We ran DFT (r2SCAN) on ZrTi2Co9 (space group No. 166) and found that its d_NN(Co–Co) is 2.33 Å, its Ti–Co nearest-neighbor distance is 2.71 Å and its Zr–Co nearest-neighbor distance is 2.75 Å.